Simulation summary

Compound	Symmetry	Functional	Remark	Result
Fdd2 Ba3P4(110) on F-43m GaSb(100)	-	r²SCAN+rVV10 with HSE06 band edges	-	VBO (Ba3P4 relative to GaSb) -1.17 eV; CBO (Ba3P4 relative to GaSb) -0.710 eV
Sn3 Te4	R-3m, No. 166	r²SCAN+rVV10	-	shear modulus G 10 GPa; elastic modulus (E) 27 GPa
hexagonal NbB2 (10-11)/tetragonal PbTiO3 (100) interface	-	r²SCAN+rVV10 with HSE06 band edges	this method failed a lab check: a barrier's change between two metals on one substrate	n-type SBH 0.665 eV; p-type SBH 2.19 eV
Ni2Ge on SiGe(110)	-	DFT-r2SCAN	-	interfacial energy 0.503 J/m^2
P63/mmc Re(0001) on R-3c ScBO3(10-11)	-	r²SCAN+rVV10	this method failed a lab check: work of separation	work of separation W_sep 0.956 J/m^2
As2 Cu1 Th1	P4/nmm, No. 129	DFT-r2SCAN	-	magnetic moment per atom 0.00 μB/atom
V3Ni deposited on a-ZrO2	-	DFT-r2SCAN	a learned potential made the glass	Φm of the separated electrode 3.95 eV; unrelaxed W_sep 3.67 J/m^2
tetragonal La2O2Te (101) on a cubic GaAs (111)A substrate, lattice match 3	-	r²SCAN+rVV10 with HSE06 band edges	-	VBO (La2O2Te relative to GaAs) -0.758 eV; CBO (La2O2Te relative to GaAs) 0.554 eV
Cm ScAl3N4(010) [wurtzite (11-20)] on I41/amd ZrSiO4(110)	-	r²SCAN+rVV10 with HSE06 band edges	-	VBO (ScAl3N4 relative to ZrSiO4) 2.18 eV; CBO (ScAl3N4 relative to ZrSiO4) 0.733 eV
orthorhombic BaPd (010)/SiC (110) [F-43m] interface	-	r²SCAN+rVV10 with HSE06 band edges	this method failed a lab check: a barrier's change between two metals on one substrate	n-type SBH 0.232 eV; p-type SBH 1.99 eV
I4mm BaSrTi2O6(100) [perovskite (110)] on Fm-3m CaF2(110)	-	r²SCAN+rVV10	-	work of separation W_sep 1.17 J/m^2; minimum distance across the interface d_min 2.08 Å; interface dipole barrier 2.08 eV
P63mc BeO(11-20) on F-43m InSb(110)	-	r²SCAN+rVV10	-	work of separation W_sep 0.244 J/m^2; minimum distance across the interface d_min 3.12 Å; interface dipole barrier -0.0798 eV
Pm-3m HoHg(100) on Fd-3m MgCu2(100)	-	r²SCAN+rVV10	-	work of separation W_sep 2.65 J/m^2; minimum distance across the interface d_min 2.58 Å; work function difference (HoHg minus MgCu2) -0.889 eV
tetragonal NbPd3 (001)/tetragonal Cu2CdGeSe4 (001) interface	-	r²SCAN+rVV10 with HSE06 band edges	this method failed a lab check: a barrier's change between two metals on one substrate	n-type SBH 0.436 eV; p-type SBH 0.392 eV
β-Ga2O3/β-AlIn0.5Ga0.5O3 on β-Al0.75Ga1.25O3(010)	-	a dielectric-dependent hybrid+SOC	this method failed a lab check: barrier for holes	VBO (β-Ga2O3 relative to β-AlIn0.5Ga0.5O3) 0.0418 eV
cubic CdS (110) on a tetragonal HfO2 (100) substrate	-	r²SCAN+rVV10 with HSE06 band edges	-	VBO (CdS relative to HfO2) 1.63 eV; CBO (CdS relative to HfO2) -2.56 eV
I4/mmm Gd2BiO2(101) on Pmc21 AlGaN2(100) [wurtzite (11-20)]	-	r²SCAN+rVV10	-	minimum distance across the interface d_min 1.76 Å; interface dipole barrier -1.29 eV
cubic Pt (111)/rhombohedral MgPSe3 (0001) interface	-	r²SCAN+rVV10	this method failed a lab check: work of separation	work of separation W_sep 1.20 J/m^2
cubic Au (111)/tetragonal ZnAl2Se4 (001) interface	-	r²SCAN+rVV10	-	minimum distance across the interface d_min 2.44 Å; interface dipole barrier -0.732 eV
monolayer GaS on TaN(110)	-	r²SCAN+rVV10	the sheet didn't stay whole	unrelaxed work of adhesion 2.39 J/m^2; interfacial separation d_int 2.28 Å; contact work function 4.43 eV; sheet-induced vacuum level shift 0.249 eV
Fm-3m Au(111) on Pbca ZnAs(100)	-	r²SCAN+rVV10	-	minimum distance across the interface d_min 2.44 Å; interface dipole barrier 0.201 eV
P-1 HfZrO4(110) [baddeleyite (110)] on C2/m Sc2Si2O7(110)	-	r²SCAN+rVV10 with HSE06 band edges	-	VBO (HfZrO4 relative to Sc2Si2O7) 0.524 eV; CBO (HfZrO4 relative to Sc2Si2O7) -0.494 eV
GaSe (0001) [P-6m2] on a cubic Li2O (111) substrate	-	r²SCAN+rVV10 with HSE06 band edges	-	VBO (GaSe relative to Li2O) -0.197 eV; CBO (GaSe relative to Li2O) -5.08 eV
Pnnm RuP2(010) on I-42d CuInSe2(103)	-	r²SCAN+rVV10	-	work of separation W_sep 1.10 J/m^2; minimum distance across the interface d_min 2.21 Å; interface dipole barrier 0.210 eV